First-principles data

## orthorhombic Sc5Ir6Ga in Immm
r²SCAN results
nearest neighbours (Sc–Ir): 2.70 Å
nearest neighbours (Ir–Ga): 2.73 Å